Simulation summary

crystal; system; functional; remark; result
4H-SiC; H–Ge defect pair (Hᵢ–Ge_Si), 4H polytype, charge +1, on the Si site with 4 C at 1.89 to 1.90 Å, atom: C with 1 H at 1.11 Å, 3 Si at 1.93 to 2.03 Å and 1 Ge at 2.04 Å, 1.1 Å from the defect; r²SCAN ΔSCF; "such values missed their lab check; it made C-H's shift too negative"; "C 1s XPS chemical shift vs. the equivalent site in the defect-free crystal 1.47 eV; C 1s core-level shift with respect to the site-averaged pristine bulk value 1.50 eV"
bare RuAl(110) surface; "C atom (in CO; bonded to O, and to Ru of the surface) of reacted Co(CO)3(NO) (split into C2CoNO3 (on Al and Ru) and CO (on Ru)), surface coverage 1.00 nm⁻²"; PBEsol ΔSCF on r²SCAN+rVV10 geometries; "not checked against measurements; other products may be lower"; XPS chemical shift of C 1s vs. C bonded to O and Co in the free Co(CO)₃(NO) molecule, corrected by adding the adsorbate-free surface's work function -3.35 eV
bare Si(100) in the p(2×2) buckled-dimer reconstruction; "C atom (bonded to H, N and C, and to Si of the surface; one of 2 alike) of intact adsorbed pyrrole, surface coverage 0.85 nm⁻²"; r²SCAN ΔSCF on r²SCAN+rVV10 geometries; not checked against measurements; "core-level C 1s binding-energy shift (relative to C bonded to H, N and C in gaseous pyrrole) -0.93 eV; initial-state part of the C 1s shift (relative to C bonded to H, N and C in gaseous pyrrole) 1.48 eV; final-state (screening) part of the C 1s shift (relative to C bonded to H, N and C in gaseous pyrrole) -2.41 eV"
Ru(0001) slab with an ordered (2×2) overlayer of O adatoms in threefold hcp positions (¼ monolayer); "C atom (in C8H13Pt; bonded to 3 H and Pt; one of 2 alike) of the adsorbed product of the step Pt(MeCp)Me3 → Pt(MeCp)Me2* + Me*, surface coverage 0.99 nm⁻²"; r²SCAN ΔSCF on r²SCAN+rVV10 geometries; "not checked against measurements; the product may have lower forms"; "C 1s BE shift (adsorbate-free surface WF added, ref. C bonded to 3 H and Pt in MeCpPtMe3 gas) -0.46 eV; initial-state part of the C 1s shift (relative to C bonded to 3 H and Pt in gaseous Pt(MeCp)Me3, after adding the adsorbate-free surface's work function) 1.65 eV; final-state (screening) part of the C 1s shift (relative to C bonded to 3 H and Pt in gaseous Pt(MeCp)Me3, after adding the adsorbate-free surface's work function) -2.11 eV"
N-incorporated SiO₂ on the polar surfaces of 4H-SiC; "C atom (bonded to 2 O at 1.37 to 1.39 Å and 2 Si at 1.90 to 1.92 Å; bonded to the added O; 0.5 Å into the 4H-SiC from the interface at the C face (000-1) of 4H-SiC) at interstitial O (charge 0; 0.5 Å into the 4H-SiC from the interface at the C face (000-1) of 4H-SiC) in a stack"; r²SCAN ΔSCF on HSE06 geometries; "atoms' shifts narrowly missed their lab check; one small model of the interface; a lower structure may be missing"; EB(C 1s, with defect) − EB(C 1s, same atom without defect) 1.55 eV
amorphous SiO2 with 4.1 OH per nm²; "C atom (in a molecule with no bond to the surface; bonded to 2 H, N and C; one of 4 alike) of intact adsorbed Zr(NEtMe)4, coverage 0.69 per nm²"; PBEsol ΔSCF on r²SCAN+rVV10 geometries; "not checked against measurements; one small patch, and a learned potential made the glass; the surface is metastable, as it has a lower form; at best metastable, as a reacted form is lower"; core-level C 1s binding-energy shift (relative to C bonded to 2 H, N and C in gaseous Zr(NEtMe)4) 0.07 eV
adsorbate-free Mo (110) facet; "C atom (in C2H5; bonded to 3 H and C, and to Mo of the surface) of the adsorbed product of the step ZnEt2 → ZnEt* + Et*, surface coverage 0.89 nm⁻²"; r²SCAN ΔSCF on r²SCAN+rVV10 geometries; "not checked against measurements; the product may have lower forms"; "shift in carbon 1s binding energy from that of C bonded to 3 H and C in diethylzinc (DEZ) vapor, once the pre-adsorption surface work function is added -0.76 eV; initial-state part of the C 1s shift (relative to C bonded to 3 H and C in gaseous ZnEt2, after adding the adsorbate-free surface's work function) 2.13 eV; final-state (screening) part of the C 1s shift (relative to C bonded to 3 H and C in gaseous ZnEt2, after adding the adsorbate-free surface's work function) -2.89 eV"
hydroxylated monoclinic ZrO₂(-111) surface (4.5 bridging OH/nm²); "C atom (in C6H5S; bonded to H and 2 C; one of 5 alike) of reacted PhSH (split into C6H5S (on Zr) and H (on O)), surface coverage 0.75 nm⁻²"; HSE06 ΔSCF on r²SCAN+rVV10 geometries; "not checked against measurements; other products may be lower"; core-level C 1s binding-energy shift (relative to C bonded to H and 2 C in gaseous PhSH, 1.39 and 1.40 Å from its heavy neighbours) -1.36 eV
non-crystalline InGaZnO₄ carrying 6.9 OH per nm² of surface; "C atom (in C4H10Al; bonded to 2 H, C and Al; C-C 1.53 Å, C-Al 1.97 Å) of reacted AlEt3 (split into C4H10Al (on O) and C2H5 (on Ga)), surface coverage 0.86 nm⁻²"; HSE06 ΔSCF on r²SCAN+rVV10 geometries; "not checked against measurements; one small patch, and a learned potential made the glass; the surface is metastable, as it has a lower form; other products may be lower"; C 1s BE shift from C bound to 2 H, C and Al in gas-phase TEAl -0.98 eV
adsorbate-free Rh (111) facet; "C atom (in C5H5; bonded to H and 2 C, and to Rh of the surface; one of 5 alike) of reacted MgCp2 (split into C5H5Mg (on Rh) and C5H5 (on Rh)), surface coverage 1.01 nm⁻²"; PBEsol ΔSCF on r²SCAN+rVV10 geometries; "not checked against measurements; other products may be lower"; core-level C 1s binding-energy shift (relative to C bonded to H, 2 C and Mg in gaseous MgCp2, after adding the adsorbate-free surface's work function) -0.61 eV
hydroxylated (0001) slab of wurtzite ZnO (bridging OH: 5.6 nm⁻²); "C atom (in C3H9Si; bonded to 3 H and Si; one of 3 alike) of reacted SiMe3Cl (split into C3H9Si (on O) and Cl (on Zn)), surface coverage 0.92 nm⁻²"; HSE06 ΔSCF on r²SCAN+rVV10 geometries; "not checked against measurements; the slab has an unscreened polarization field; other products may be lower"; C 1s binding energy shift relative to C bonded to 3 H and one Si in gas-phase SiMe3Cl -2.81 eV
clean (0001)-oriented α-Al₂O₃ surface; "C atom (in C6H16NSi; bonded to H, 2 C and N; one of 2 alike) of reacted SiH3(NiPr2) (split into C6H16NSi (on Al and O) and H (on Al)), surface coverage 0.73 nm⁻²"; PBEsol ΔSCF on r²SCAN+rVV10 geometries; "not checked against measurements; other products may be lower"; core-level C 1s binding-energy shift (relative to C bonded to H, N and 2 C in gaseous SiH3(NiPr2)) -0.11 eV